[harmonic transition-state theory on optB88-vdW//rev-vdW-DF2] reaction Ru(CH2CHCH2)2(cod)* → Ru(CH2CHCH2)(CH2CHCH)(cod)* + H* on Ru(0001) precovered with 1.9 CH2CHCH2 per nm², 1.59 nm² cell, cod: 1,5-cyclooctadiene (remark: the same calculation in rev-vdW-DF2 missed its lab check on clean surfaces' barriers; may be too fast, as any rise to the separated fragments isn't counted): log10 of the forward rate coefficient in s⁻¹ at 200 °C = 11.3, log10 of the forward rate coefficient in s⁻¹ at 300 °C = 11.6, log10 of the forward rate coefficient in s⁻¹ at 400 °C = 11.8
[harmonic transition-state theory on r2SCAN+rVV10//rev-vdW-DF2] H loss from adsorbed CH3OH to give CH2OH* and H* on Mo(321) after preadsorption of 2.4 C5H5 per nm², lateral cell area: 1.67 nm² (remark: the same calculation in rev-vdW-DF2 missed its lab check on clean surfaces' barriers; the layer has a lower arrangement that the search missed): log10 of the forward rate coefficient in s⁻¹ at 200 °C = 5.6, log10 of the forward rate coefficient in s⁻¹ at 300 °C = 6.7, log10 of the forward rate coefficient in s⁻¹ at 400 °C = 7.5, base-10 logarithm of the per-site reverse rate constant in s⁻¹ at 300 °C and unit coverages = 2.5
[harmonic transition-state theory on rev-vdW-DF2] dissociation of adsorbed SiFI2 into adsorbed SiI2 and F on Ni/Si-terminated NiSi(010) (b < a < c setting) (remark: this method missed its lab check on barriers; further bonds break past the saddle): log10 of the forward rate coefficient in s⁻¹ at 200 °C = 7.2, log10 of the forward rate coefficient in s⁻¹ at 300 °C = 8.1, log10 of the forward rate coefficient in s⁻¹ at 400 °C = 8.7, base-10 logarithm of the per-site reverse rate constant in s⁻¹ at 300 °C and unit coverages = 2.2
[harmonic transition-state theory on RPBE//rev-vdW-DF2] elementary step cyclo[CH(O)CHCHCH2CHCH]* + O* -> cyclo[CH(O)CHCHCHCHCH]* + OH* on the Ir(100) surface: base-10 logarithm of the per-site forward rate constant in s⁻¹ at 200 °C and unit coverages = 3.2, base-10 logarithm of the per-site forward rate constant in s⁻¹ at 300 °C and unit coverages = 5.0, base-10 logarithm of the per-site forward rate constant in s⁻¹ at 400 °C and unit coverages = 6.2, base-10 logarithm of the per-site reverse rate constant in s⁻¹ at 300 °C and unit coverages = 1.7
[harmonic transition-state theory on optB88-vdW//rev-vdW-DF2] decomposition of SiH3CH3* to CH3* + SiH3* on Si-covered Ru/Si-terminated RuSi(110) (CsCl structure type) at 14.4 Si/nm², lateral cell area: 0.97 nm² (remark: the same calculation in rev-vdW-DF2 missed its lab check on clean surfaces' barriers): log10 of the forward rate coefficient in s⁻¹ at 200 °C = -10.3, log10 of the forward rate coefficient in s⁻¹ at 300 °C = -6.6, log10 of the forward rate coefficient in s⁻¹ at 400 °C = -3.9, log10 of the reaction probability per gas-surface collision at 300 °C = -18.3
[harmonic transition-state theory on optB88-vdW//rev-vdW-DF2] reaction Mo(N(CH3)2)4* → Mo(N(CH3)2)3* + N(CH3)2* on Si-terminated tetragonal MoSi2(112) (remark: the same calculation in rev-vdW-DF2 missed its lab check on barriers; the barrier may be far too high, as the path may not begin at the reactant's lowest pose; no saddle, as the path falls straight to the products; further bonds break past the saddle): log10 of the forward rate coefficient in s⁻¹ at 200 °C = 9.7, log10 of the forward rate coefficient in s⁻¹ at 300 °C = 10.2, log10 of the forward rate coefficient in s⁻¹ at 400 °C = 10.6, base-10 logarithm of the per-site reverse rate constant in s⁻¹ at 300 °C and unit coverages = -11.8
[harmonic transition-state theory on optB88-vdW//rev-vdW-DF2] reaction Rh(C2H4)2(Cp)* → Rh(C2H4)(Cp)* + C2H4* on Rh(211) precovered with 7.9 NH per nm², lateral cell area: 1.78 nm² (remark: the same calculation in rev-vdW-DF2 missed its lab check on clean surfaces' barriers; the layer rearranges into a higher form than its reference, and a lower one may exist; may be too fast, as any rise to the separated fragments isn't counted): log10 of the forward rate coefficient in s⁻¹ at 200 °C = 0.6, log10 of the forward rate coefficient in s⁻¹ at 300 °C = 2.4, log10 of the forward rate coefficient in s⁻¹ at 400 °C = 3.6
[harmonic transition-state theory on rev-vdW-DF2] reaction Al(CH3CH(CH2)CH3)2* + Ni(tmeda)Cl2* → Al(CH3CH(CH2)CH3)2Cl* + Ni(tmeda)Cl* on Al-terminated Ni2Al3(10-11), tmeda: tetramethylethylenediamine (remark: this method missed its lab check on barriers; only an estimate, as no saddle converged): base-10 logarithm of the per-site forward rate constant in s⁻¹ at 200 °C and unit coverages = 0.0, base-10 logarithm of the per-site forward rate constant in s⁻¹ at 300 °C and unit coverages = 1.9, base-10 logarithm of the per-site forward rate constant in s⁻¹ at 400 °C and unit coverages = 3.3, base-10 logarithm of the per-site reverse rate constant in s⁻¹ at 300 °C and unit coverages = -1.9